With PBEsol ΔSCF on r²SCAN+rVV10 geometries, we obtain for a surface W atom (bonded to 10 W, and to 2 C of the adsorbate; 0.1 Å below the adsorbate-free surface's top heavy atom) beside intact adsorbed hexafluorobutadiene on bare W(110) (coverage 0.88 per nm²) (remark: its lab check passed, but had no case like this; at best metastable, as a reacted form is lower) a W 4f7/2 core-level binding energy (CLBE, Fermi-level reference, aligned to one measured peak) of 30.81 eV and a W 4f7/2 core-level shift with respect to the substrate line of -0.58 eV.